Simulation summary

Formula; Case; Method; Remark; Result
Mo(110) surface reaction step MoO2Br2(s) + SiH3(s) → MoO2Br(s) + SiH3Br(s), with (s) denoting an adsorbed surface species; -; RPBE//rev-vdW-DF2; this method puts whole depositions too far uphill; reaction energy (each species adsorbed separately) 0.64 eV
otherwise chlorine-terminated Si(001) 2x1 surface with rebonded SB-type steps; reaction Br* + H* → HBr(g) (recombinative desorption) at two neighbouring rebonded atoms at a step's foot (Si-Br and Ge-H), in-plane supercell area 4.73 nm²; HSE06-D3(BJ)//r2SCAN+rVV10 with a ωB97M-V cluster correction; not checked against measurements; reaction energy (to the adsorbed products, before desorption) 2.35 eV
reaction Ru(chd)(CO)3* → Ru(CO)3* + chd* on Ru(10-11); chd: 1,3-cyclohexadiene; rev-vdW-DF2; "this method puts whole depositions too far uphill; a ligand is bound by another atom than usual"; reaction energy (each species adsorbed separately) -0.37 eV
reaction Ir(hfac)* + O* → Ir(CF3C(O)CC(CF3)O)* + OH* on Ir(211); hfac: hexafluoroacetylacetonate; r2SCAN+rVV10//rev-vdW-DF2; this method puts whole depositions too far uphill; reaction energy (each species adsorbed separately) 0.17 eV
amorphous HfO2 surface bearing 6.7 OH groups per nm²; "reaction C4H9S* + H2O → BuSH + OH* at a full inhibitor layer of butanethiol (bound by BuSH + OH* → C4H9S* + H2O; 3.3 per nm²), in-plane cell area 1.19 nm²"; HSE06-D3(BJ)//r2SCAN+rVV10; "r2SCAN+rVV10 missed its lab check on layers' densities and losses; one patch of a glass that a learned potential made"; reaction energy (from the separated reactants to the separated products) 0.55 eV
Rh(CH2CHCH2)(ads) → Rh(CH2CHCH)(ads) + H(ads) on Si-terminated RhSi(011) (MnP type, axes b < a < c); -; RPBE//rev-vdW-DF2; this method puts whole depositions too far uphill; reaction energy (each species adsorbed separately) 0.83 eV
surface decomposition of CH2NH* to CH2N* + H* on the Si termination of Mo3Si(110); -; rev-vdW-DF2; not checked against measurements; reaction energy (each species adsorbed separately) 0.17 eV
amorphous SiO_x (x = 1.75) in a supercell of composition Si40O70; reaction Si-Si + H2O → Si-OH + H-Si of one molecule with one Si-Si bond, at one 2.29 Å bond picked for a low transition state and as typical, with the attacked Si bonded to 3 O and 1 Si, and the leaving Si to 3 O and 1 Si at angles of 100°, 109° and 120° to the bond; PBE0-D3(BJ) on r2SCAN+rVV10 geometries; "the same calculation in r2SCAN+rVV10 missed its lab check on reaction energies; the glass is a bond-switching model"; reaction energy (from the free gas and the empty glass, negative if favourable) 0.34 eV
the reaction Al(CH3)2(Cp)* → Al(CH3)(Cp)* + CH3* on Al-terminated Al3Ta(110); -; rev-vdW-DF2; this method puts whole depositions too far uphill; reaction energy (each species adsorbed separately) 0.24 eV
*CH3C(C)OH → *CH3C(C)O + *H over Rh(111); -; optB88-vdW//rev-vdW-DF2; not checked against measurements; reaction energy (each species adsorbed separately) 0.09 eV
methylated amorphous SiO2 (a model of SiOCH), with 2.8 Si-CH3 and 1.4 OH per nm²; reaction O-H* + SiH3(NSi2H6) → O-SiH2(NSi2H6)* + H2, 1.45 nm² cell; HSE06-D3(BJ)//r2SCAN+rVV10; "not checked against measurements; one patch of a glass that a learned potential made; the slab may have a lower form"; "reaction energy (from the separated reactants to the adsorbed products) -1.57 eV; reaction energy (from the separated reactants to the separated products) -1.50 eV; desorption energy of the gaseous product 0.07 eV"
amorphous Al2O3 surface bearing 7.2 OH groups per nm²; "reaction O-H* + MoO2Cl2 → O-MoO2Cl* + HCl at a full inhibitor layer of butylamine (bound by BuNH2 + OH* → C4H10N* + H2O; 3.6 per nm²), in-plane cell area 1.11 nm²"; ωB97M-V//r2SCAN+rVV10; "not checked against measurements; one patch of a glass that a learned potential made; the separated products may be too high; the slab has a lower form"; reaction energy (from the separated reactants to the separated products) -0.31 eV
fluorosilicate glass (SiOF) with 7 atomic percent fluorine (model composition Si36F8O68); reaction Si-F + HBr → Si-Br + HF of one molecule with one Si-F bond, mean of representative bonds, n = 3; rev-vdW-DF2 on r2SCAN+rVV10 geometries; "the same calculation in r2SCAN+rVV10 missed its lab check on reaction energies; the glass is a bond-switching model"; reaction energy (from the free gas and the empty glass, with the by-product removed to the gas, negative if favourable) 0.70 eV
reaction cyclo[CCCHCHCHCH]* → CHCHCHCHCC* on Si-terminated tetragonal WSi2(112); -; rev-vdW-DF2; "not checked against measurements; the surface itself rearranges"; reaction energy (each species adsorbed separately) 0.64 eV
the reaction CH2CH2I* → CH2ICH* + H* on W(110); -; rev-vdW-DF2; not checked against measurements; reaction energy (each species adsorbed separately) -0.26 eV
the reaction Al(CH3CH(CH2)CH3)2(Cp)* → Al(CH3CH(CH2)CH3)2* + (Cp)* on Al-terminated Al3Ti(110); -; optB88-vdW//rev-vdW-DF2; this method puts whole depositions too far uphill; reaction energy (each species adsorbed separately) -0.70 eV
4H-polytype SiC(000-1) otherwise covered by H; reaction SiH3Cl(g) → SiH3* + Cl* (dissociative adsorption) at two neighbouring top atoms (bare C and bare C), in-plane supercell area 0.98 nm²; rev-vdW-DF2//r2SCAN+rVV10; not checked against measurements; reaction energy (from the separated reactants to the product) -2.95 eV
otherwise adsorbate-free β2(2×4) GaAs(001); "reaction C2H5* → H* + C2H4(g) (β-hydride elimination; the group's β H atom goes to a surface As atom that is bonded to its site) at a threefold atom at the trench's edge and the dimer atom that it bears (Ga-C2H5 and bare As), in-plane supercell area 2.55 nm²"; RPBE//r2SCAN+rVV10; not checked against measurements; "reaction energy (to the separated products) 1.05 eV; reaction energy (to the adsorbed products, before desorption) 1.16 eV; desorption energy of the gaseous product -0.11 eV"
the reaction CHCCHCC* → CHCC* + CHC* on Al/Co-terminated CoAl(110); -; RPBE//rev-vdW-DF2; not checked against measurements; reaction energy (each species adsorbed separately) 0.99 eV
H-terminated Si(001)-(2×1) under −1.5% in-plane strain; reaction H* + H* → H2(g) (recombinative desorption) at the two atoms of one dimer (Si-H and Si-H), in-plane supercell area 2.29 nm²; HSE06-D3(BJ)//r2SCAN+rVV10; not checked against measurements; "reaction energy (to the separated products) 2.20 eV; reaction energy (to the adsorbed products, before desorption) 2.12 eV; desorption energy of the gaseous product 0.09 eV"
amorphous TiO2 surface bearing 4.1 OH groups per nm²; reaction O-H* + MoO2(acac)2 → O-MoO(OH)(acac)2* (MoO2(acac)2 = bis(acetylacetonato)dioxomolybdenum), in-plane cell area 1.46 nm²; HSE06-D3(BJ)//r2SCAN+rVV10; "not checked against measurements; one patch of a glass that a learned potential made"; reaction energy (from the separated reactants to the adsorbed products) -1.24 eV
Ti(NH2)F3* → Ti(NH2)F2* + F* on N/Ti-terminated TiN(100); -; rev-vdW-DF2; this method puts whole depositions too far uphill; reaction energy (each species adsorbed separately) 1.29 eV
clean copper (111) surface; "reaction Ta(NMe2)5 → C10H29N5Ta* + H* (by C-H scission; Ta(NMe2)5 = pentakis(dimethylamido)tantalum) at a full inhibitor layer of acetic acid (bound by AcOH → C2H3O2* + ½ H2; 6.7 per nm²), in-plane cell area 1.48 nm²"; optB88-vdW//r2SCAN+rVV10; "not checked against measurements; a product has no bond to the surface, and might desorb; the inhibitors move aside, over an unknown barrier"; reaction energy (from the separated reactants to the adsorbed products) 1.10 eV
the reaction Mo(HF)N* → MoN* + HF* on Mo/N-terminated β-Mo2N(001); -; r2SCAN+rVV10//rev-vdW-DF2; this method puts whole depositions too far uphill; reaction energy (each species adsorbed separately) 0.32 eV
elementary step H2O* → OH* + H* on the Si-terminated (011) surface of IrSi (axes b < a < c); -; r2SCAN+rVV10//rev-vdW-DF2; not checked against measurements; reaction energy (each species adsorbed separately) -1.04 eV
breakup of surface-bound CHCHCCHC into surface-bound CHCCCHC and H fragments on (021)-oriented, Si-terminated C49 TiSi2 (crystal axes chosen so that a < c < b); -; optB88-vdW//rev-vdW-DF2; "not checked against measurements; the surface itself rearranges"; reaction energy (each species adsorbed separately) 0.61 eV
amorphous Si3N4 slab bearing 4.3 NH2 and 4.3 NH per square nanometer of surface; "etch step (*N)2SiF2 + HF(g) → (*N)SiF3 + *NH (HF breaking the Si-N back bond, with a neighbouring group of the surface as the proton's relay; once the site has reacted with 1 HF; the site also has a dative bond to *NH), at the Si that starts bonded to F at 1.64, F at 1.68, N at 1.86, N at 1.96 and N at 1.97 Å, whose 1.86 Å bond breaks, 1.16 nm² cell"; rev-vdW-DF2//r2SCAN+rVV10; "not checked against measurements; its edge-sharing tetrahedra may be unusually reactive; one patch of a glass that a learned potential made; one site of one small amorphous model; other bonds change too; the surface is metastable, as it has a lower form"; reaction energy (from the separated reactants to the product) -3.58 eV
a-Si2N2O slab carrying 1.7 NH2, 3.4 OH and 3.4 NH per nm² of surface; "etch step (*O)SiF3 + HF(g) → *OH + SiF4(g) (HF breaking the last Si-O back bond; once the site has reacted with 2 HF; the site also has a dative bond to *NH2), at the Si that starts bonded to F at 1.64, F at 1.64, F at 1.67, N at 1.75 and O at 1.77 Å, whose 1.77 Å bond breaks, 1.18 nm² cell"; rev-vdW-DF2//r2SCAN+rVV10; "not checked against measurements; its edge-sharing tetrahedra may be unusually reactive; one patch of a glass that a learned potential made; one site of one small amorphous model; other bonds change too; the reference surface relaxed to a lower form; the surface is metastable, as it has a lower form"; "reaction energy (from the separated reactants to the separated products) -0.33 eV; reaction energy (from the separated reactants to the adsorbed products, before desorption) -0.55 eV; desorption energy of the gaseous product 0.22 eV"
reaction RhCl(PF3)2* + AlH3* → Rh(PF3)2* + AlH3Cl* on the Al/Rh-terminated RhAl(110) surface; -; RPBE//rev-vdW-DF2; this method puts whole depositions too far uphill; reaction energy (each species adsorbed separately) -1.18 eV
surface reaction CHCHCHCHCH(a) → CHCHCHCCH(a) + H(a) on the Si termination of hexagonal MoSi2(10-11); -; rev-vdW-DF2; not checked against measurements; reaction energy (each species adsorbed separately) -0.25 eV
*PF2O → *PF2 + *O over Co(0001); -; RPBE//rev-vdW-DF2; not checked against measurements; reaction energy (each species adsorbed separately) 0.24 eV